Computed values

According to r2SCAN+rVV10, praseodymium-doped HfO2, monoclinic P21/c polymorph, 6.25% cation-site substitution, 1.56% of O sites vacant as compensation (unstressed, disorder represented by a single Hf30Pr2O63 quasirandom cell) has a Pr effective coordination number of 6.2, a mean bond length of praseodymium atoms of 2.328 Å, a Hf effective coordination number of 6.6, a mean bond length of hafnium atoms of 2.126 Å, an O effective coordination number of 3.4 and a mean bond length of oxygen atoms of 2.133 Å.